Computed values

## Pt2In3 (P-3m1), (10-10) surface, 7.9 Å film
DFT (LDA) results
WF: 4.56 eV

## Ca₂PtP (Amm2, orthorhombic), (010) surface plane, 8.6 Å film
r2SCAN+SOC results
WF: 2.95 eV

## Ag2BrCl3 (Pm), sheet, 1 layer
DFT (LDA) results
remark: doubtful
WF: 7.00 eV

## Pt₃Pd₂ (I4/mmm, tetragonal), (110) surface plane, 7.8 Å film
DFT-PBEsol results
WF: 5.50 eV

## SrMgZn₂Ge₂ (P-3m1, trigonal), (11-20) surface plane, 6.4 Å film
GAM results
WF: 3.82 eV

## SrAu2ZnGa (I-4m2), (100) surface, 6.4 Å film
DFT (r2SCAN) results
WF: 3.52 eV

## CuZnBi, Sn substituting for Bi in a sheet, 1 in 8
DFT (r2SCAN) results
remark: doubtful
WF: 4.03 eV

## Mg₃La₂Zn₃ (R3m, rhombohedral), (11-20) surface plane, 12.5 Å film
hybrid DFT (HSE06) results
WF: 3.44 eV

## Au₃Sn₄ (C2/m, monoclinic), (100) surface plane, 7.5 Å film
HSEsol results
WF: 4.44 eV

## Zr₂Ta₂Rh (I4/mmm, tetragonal), (110) surface plane, 9.4 Å film
BLYP results
WF: 3.77 eV

## Sc₅Co₂In₄ (Pbam, orthorhombic), (100) surface plane, 11.2 Å film
hybrid DFT (HSE06) results
WF: 3.56 eV

## ScNbCo₂ (P4/mmm, tetragonal), (110) surface plane, 6.4 Å film
DFT (LDA) results
WF: 3.72 eV

## Zr₃S₅Te, P-on-S substitution (site 1 of 2) in a sheet, 1 in 20
optB88-vdW results
remark: doubtful
WF: 6.27 eV

## Ni₂AuInSb (P3m1, trigonal), (11-20) surface plane, 6.3 Å film
hybrid DFT (HSE06) results
WF: 4.59 eV

## RhCo₂ (P4/nmm, tetragonal), (001) surface plane, 10.4 Å film
hybrid DFT (HSE06) results
WF: 4.50 eV

## BaUTe₄ (C2/m, monoclinic), (100) surface plane, 18.4 Å film
DFT (LDA) results
WF: 4.06 eV